Calculated properties

rigid-ion Morse (force field) gives ordered Ge0.25Si0.75O2 [C2, No. 5] a volume of 14.5 Å^3/atom.